We ran r²SCAN with HSE06 band edges on a sulfur-on-oxygen substitution (S_{O}) in antipolar orthorhombic hafnium(IV) oxide (8c site (0.13, 0.71, 0.37)) (remark: further charges may be stable) and found that its transition level (+2/+4) above E_v is 1.27 eV, its transition level (+2/+4) below E_c is 4.70 eV, its transition level (0/+2) above E_v is 1.87 eV and its transition level (0/+2) below E_c is 4.10 eV.
When the (100) rocksalt lead monotelluride surface (PbTe termination above PbTe, from the bulk band edges) is calculated with HSE, the electron affinity χ is 3.74 eV. Measurements on PbTe (Fm-3m) find an electron affinity of 4.6 eV.